Simulation summary

## amorphous SiO2 surface with 4.1 OH nm⁻², etch step (*O)2Si(OH)2 + H2O(g) + H2O(g) → (*O)Si(OH)3 + *OH + H2O(g) (H2O breaking the Si-O back bond, with a second H2O as the proton's relay), initial Si site coordination: 4 O at 1.60/1.63/1.64/1.64 Å, A_cell = 1.45 nm²
RPBE//r2SCAN+rVV10 results
remark: not checked against measurements; a better way to the gas may need less; one patch of a glass that a learned potential made; one site of one small amorphous model; the surface is metastable, as it has a lower form
desorption energy of the gaseous product: 0.31 eV